HfCo6Si2Ge4 in P-6m2 | MACE-MPA-0 (machine-learned potential) | lowest zone-center optical phonon frequency (negative if imaginary) -47.48 cm⁻¹
ordered Sc0.5Ga0.5N in R-3m, -0.5% biaxial strain in the (0001) plane | DFT (PBE) | lowest zone-center optical phonon frequency (negative if imaginary) 127.6 cm⁻¹ | orientationally averaged electronic relative permittivity εr,∞ 9.024
HfSSe, two-dimensional crystal, on the lattice of MoSSe | MACE-MPA-0 (machine-learned potential) | lowest zone-center optical phonon frequency (negative if imaginary) 68.60 cm⁻¹
Li6MgO4 in P63mc | rigid-ion Morse (force field) | lowest zone-center optical phonon frequency (negative if imaginary) -95.30 cm⁻¹